a-SiO₂ with an OH site density of 4.1 sites/nm², reaction O-H* + MoO2Cl2 → O-MoO2Cl* + HCl at a full inhibitor layer of HCOOH (bound by HCOOH + OH* → CHO2* + H2O; 4.1 per nm²), less one molecule per cell,, surface cell area 1.45 nm² by rev-vdW-DF2//r²SCAN+rVV10 (remark: not checked against measurements; one patch of a glass that a learned potential made; the slab has a lower form) => apparent barrier (transition state vs. separated reactants) 0.44 eV, activation barrier from the adsorbed state 1.29 eV, ΔE, separated reactants → adsorbed products -0.03 eV, net reaction energy with reactants and products at infinite separation 0.36 eV